crystal; case; functional; remark; Ga–Se distance, CN(Ga) = 6 [Å]; Ga–S distance, CN(Ga) = 6 [Å]; In–S distance, CN(In) = 4 [Å]; In–Se distance, CN(In) = 4 [Å]
α-In₂Se₃-structured GaInSSe₂ monolayer ordered Se-Ga-S-In-Se from its bottom face; the polar form is the one with its fourfold metal below, in the reversed form with its fourfold metal above, on the polar form's lattice; r²SCAN+rVV10; not checked against measurements; 2.53; 2.69; 2.39; 2.60